{"formula": "Ag2HgPbSTe3", "sg": "Cm", "xc": "DFT (LDA)", "density of states within about 0.2 eV of the Fermi level [states/eV per atom]": 0.298, "shear modulus (Hill average) [GPa]": 12.09, "Young's modulus (Hill average) [GPa]": 33.58, "Poisson's ratio (Hill average)": 0.389, "longitudinal speed of sound in a polycrystal [km/s]": 3.057, "transverse speed of sound in a polycrystal [km/s]": 1.306}